| formula | space group | theory | mean distance from the Al site to its 9 nearest neighbours [Å] |
|---|---|---|---|
| Al4CoNb4Pt3 | Pm | r2SCAN meta-GGA | 2.619 |